Simulation summary

Q: What does PBEsol ΔSCF on r2SCAN+rVV10 geometries give for a C atom (in C8H13Pt; bonded to H and 2 C, and to Ir of the surface; one of 2 alike) of the adsorbed product of the step Pt(MeCp)Me3 → Pt(MeCp)Me2* + Me* on bare Ir(111) slab (0.98 nm⁻² coverage) (remark: not checked against measurements; the product may have lower forms)?
A: The core-level C 1s binding-energy shift (relative to C bonded to H, 2 C and Pt in gaseous Pt(MeCp)Me3, C-C 1.43 Å, C-Pt 2.33 Å, after adding the adsorbate-free surface's work function) is -0.66 eV.

Task: estimate the HSE06 on r2SCAN geometries result for an O atom (bonded to 2 Ga and 1 Zn; 2.88 Å from the defect) at interstitial H (charge -1; as H on metal; nearest metals In at 1.9 Å, In at 2.1 Å, Ga at 2.3 Å, Ga at 2.6 Å and In at 2.8 Å) in non-crystalline In–Ga–Zn oxide with [In]:[Ga]:[Zn] = 10:1:1 (remark: such values missed their lab check; a learned potential made the glass; usually not the lowest form at this charge).
Answer: C_Q (e²qQ/h) of ¹⁷O 3.85 MHz

Q: What does HSE06 ΔSCF on r2SCAN+rVV10 geometries give for a Cl atom (bonded to Ta) of intact adsorbed TaCl5 on HfO₂ (amorphous, 6.7 surface OH per nm²) (0.84 nm⁻² coverage) (remark: not checked against measurements; one small patch, and a learned potential made the glass; a bond of the surface opens)?
A: The Cl 2p3/2 CLS relative to gas-phase TaCl₅ (Cl bonded to Ta, averaged over 5 atoms) is -2.21 eV.

Q: What does HSE06 on r2SCAN geometries give for an O atom (bonded to 4 In; 3.04 Å from the defect) at an O vacancy with one H 2.3 Å away (charge -1; as H on metal; the missing O was bonded to 4 In; the metals nearest to the vacant site are Ga at 1.6 Å, In at 2.2 Å, In at 2.3 Å, In at 2.6 Å and In at 3.7 Å) in amorphous In-Ga oxide (In:Ga = 3:1) (remark: such values missed their lab check; a learned potential made the glass; it may ionize in a larger cell; metals trap two of the electrons, and in HSE06 such forms are almost never as stable as charge +1)?
A: The C_Q (e²qQ/h) of ¹⁷O is 1.66 MHz.

Q: What does harmonic transition-state theory on optB88-vdW//rev-vdW-DF2 give for the NH₃* + I* -> NH₂* + HI* step on the Si-terminated Mo₅Si₃(110) slab (remark: the same calculation in rev-vdW-DF2 missed its lab check on barriers)?
A: The log10 of the forward rate constant in s⁻¹ at 200 °C, per site at unit coverages is -6.7, the log10 of the forward rate constant in s⁻¹ at 300 °C, per site at unit coverages is -3.3, the log10 of the forward rate constant in s⁻¹ at 400 °C, per site at unit coverages is -0.9 and the base-10 logarithm of the per-site reverse rate constant in s⁻¹ at 300 °C and unit coverages is 6.6.

Task: estimate the RPBE result for a single Al adatom at an A-type step on Al(111) with W in every other edge site (remark: the same calculation in r2SCAN+rVV10 missed its lab check on barriers; the adatom is metastable, as it's lower once it enters or rearranges the surface; probably depends on the cell's size; the added element's arrangement is assumed).
Answer: hop barrier for an adatom attached at the step's foot, moving along the step 0.694 eV, step-edge crossing barrier for a downward hop, referenced to the adatom at the upper edge 0.012 eV, excess energy of the hop-down transition state over the terrace-hop transition state -0.082 eV and descent saddle-point energy for the exchange mechanism, relative to the upper-edge adsorption site 0.012 eV

Q: What does DFT-r2SCAN give for the As_Zr defect in monoclinic ZrO₂ (net spin moment: 1 μB for charge -2, 0 μB for charge -3) (remark: one charge is never the lowest (negative U); the same atoms are lower as another defect; such barriers missed their lab check, and real ones can be far lower)?
A: The classical barrier to electron trapping by the defect in charge state -2, from configuration-coordinate curves is 0.21 eV.

Q: What does PBEsol on r2SCAN geometries give for interstitial Au in MoC (space group P-6m2) (remark: not checked against measurements; it pushes an atom of C off its site)?
A: The Au defect formation energy (reference: elemental bulk Au) is 11.15 eV.

Task: estimate the r2SCAN+rVV10 result for a Si atom (in C3H9Si; bonded to 3 C, and to Rh of the surface) of the adsorbed product of the step SiMe3(NMe2) → SiMe3* + NMe2* on bare Rh(111) slab (1.01 nm⁻² coverage) (remark: the product may have lower forms).
Answer: bonded Si–C distance 1.89 Å, adsorbate–substrate bond distance d(Si–Rh) 2.34 Å and vertical distance above the highest heavy atom of the adsorbate-free surface 2.4 Å

Q: What does r2SCAN ΔSCF on r2SCAN+rVV10 geometries give for a B atom (bonded to 3 Cl, and to N of the surface) of intact adsorbed BCl3 on (NH₂ + H)/AlN(101̄0) (one Al-NH₂ bond per top Al, one N-H bond per top N) (1.08 nm⁻² coverage) (remark: its lab check passed, but had no case like this)?
A: The B 1s BE (vs. E_vac of the adsorbate-free surface, one-point calibration to experiment) is 196.74 eV.

Q: What does HSE06 on r2SCAN geometries give for an O atom (neighbours Zn at 1.91 Å (which has 4 O), Zn at 1.92 Å (4 O), Zn at 1.95 Å (3 O), Zn at 2.01 Å (4 O); 2.63 Å from the defect) at an O vacancy holding one H (charge +1; as H on metal; the missing O was bonded to 4 Zn; nearest metals Zn at 1.9 Å, Zn at 2.0 Å, Zn at 2.0 Å, Zn at 2.6 Å and In at 3.0 Å) in amorphous In-Zn-O with In:Zn = 1:5 (remark: such values missed their lab check; a learned potential made the glass)?
A: The C_Q (e²qQ/h) of ¹⁷O is 1.26 MHz and the quadrupolar asymmetry parameter ηQ is 0.52.

Task: estimate the RPBE result for bismuth at the coincidence-lattice interface between the (001) faces of Mo and TiN (0.79 nm² of interface per solute atom, surface cell ratio 8:9, relative rotation 45°, residual TiN strain -0.7% / -0.7%) (remark: not checked against measurements; an idealized interface, with no sites tried inside the TiN).
Answer: E_seg,min (from a bulk Mo substitutional site, negative if bound) -1.99 eV